## reaction TaBr5(g) + 9 SiH2I2(g) → TaSi2(s) + 9/2 SiI4(g) + 5/2 SiBr2(g) + 9 H2(g)
CCSD(T) with measured sublimation enthalpies and rev-vdW-DF2's formation energy of the solid results
heat of reaction at 298 K (ΔH): 1.62 eV